DFT results

diamond cubic silicon [Fd-3m], platinum-selenium pair (PtSi–SeSi), charge 0, spin 1, about C3v symmetry, nucleus: Pt with 3 Si at 2.31 to 2.32 Å and 1 Se at 2.50 Å, part of the defect and with the most spin | r2SCAN on HSE06 geometries (remark: transition-metal guests' couplings missed their lab check; the ground state is unsure; sensitive to the k-mesh; rough, as it's sensitive to the k-mesh; the orbital term is left out, and may be large; in a test radical the isotropic part was over 25% off the all-electron value) | anisotropic ¹⁹⁵Pt hyperfine coupling constant b (A∥ = a + 2b): -140 MHz